First-principles data

Sn5 Te1 (#12); DFT (r2SCAN); ΔHf 0.19 eV per atom
Hf1 N2 Pt3 Zr4 (#69); hybrid DFT (HSE06); ΔHf -0.52 eV per atom
arsenopyrite-type RuSbTe (P21/c); DFT (r2SCAN); ΔHf -0.38 eV per atom
Pt1 S1 (#160); DFT (PBEsol); ΔHf -0.17 eV per atom [expt.: Pt1 S1 (cooperite, P42/mmc): formation enthalpy -81.6 kJ/mol]
Ge2 S1 Se1 Te2 (#156); rVV10; ΔHf -0.04 eV per atom
La2 Ni8 Pt1 Si1 (#71); hybrid DFT (HSE06); ΔHf -0.46 eV per atom
RaSrBr4 (R-3m); PET-MAD-S 1.6+D3(BJ) (machine-learned potential); ΔHf -2.61 eV per atom
La1 N4 Sc3 (#187); hybrid DFT (HSE06) (remark: doubtful: it includes the strain energy of another functional's geometry); ΔHf -1.67 eV per atom
Cu2 Y3 Zn1 (#123); hybrid DFT (HSE06); ΔHf -0.30 eV per atom
CoNi3Mn4 (Im-3m); PET-OMat-S (machine-learned potential); ΔHf -0.07 eV per atom
In2 N1 Ti2 (#166); DFT (r2SCAN); ΔHf -0.94 eV per atom
Ge4As3P (I4mm); DFT (PBEsol); ΔHf 0.02 eV per atom
Hg1 Mg3 S4 (#65); DFT (PBEsol); ΔHf -1.09 eV per atom
Ba2 O6 Ta1 Tl1 (#225); SCAN+rVV10; ΔHf -2.75 eV per atom
Au1 Sb2 Sn1 (#65); TM; ΔHf -0.04 eV per atom
YIn4As5 (I-4m2); DFT (LDA); ΔHf -0.34 eV per atom
Ge5 S1 Se3 Te1 (#160); DFT (PBEsol); ΔHf -0.21 eV per atom
Hg1 Se2 Zn1 (#122); r2SCAN+D3(BJ)-ATM; ΔHf -0.53 eV per atom
Cu3 Ti1 (#123); DFT (LDA) (remark: doubtful); ΔHf 0.14 eV per atom
Ti2Cu2InGa (P-6m2); OFR2 (remark: doubtful: it includes the strain energy of another functional's geometry); ΔHf -0.21 eV per atom
K3 La3 S3 Se1 Te2 (#8); DFT (r2SCAN); ΔHf -2.03 eV per atom
Cd3 Hg1 S1 Te3 (#6); PET-OMat-S (machine-learned potential); ΔHf -0.39 eV per atom
cubic CsGeBr3; r2SCAN+rVV10; ΔHf -1.42 eV per atom
TiOs2Ge (Fm-3m); DFT (LDA); ΔHf -0.37 eV per atom